Simulation summary

| Compound | System | Method | Remark | Initial-state gallium 1s core-electron binding energy minus its mean value in the film without defects [eV] | Ga 1s binding energy shift in the initial-state approximation, relative to the same atom without the defect [eV] |
|---|---|---|---|---|---|
| amorphous InGaZnO4 cooled from the melt at 3 K/ps | Ga atom (bonded to 5 O; 3.88 Å from the defect) at an O vacancy (charge +2; the missing O was bonded to 1 In, 1 Ga and 2 Zn; nearest metals Zn at 2.2 Å, In at 2.5 Å, Ga at 2.7 Å, Zn at 3.0 Å and In at 3.5 Å) | DFT-r2SCAN | not checked against measurements; a learned potential made the glass; includes a lasting rearrangement of the glass; without the cell's charged background, about 0.2 eV higher per unit of positive charge; with the core hole its sign may differ | -0.33 | 0.28 |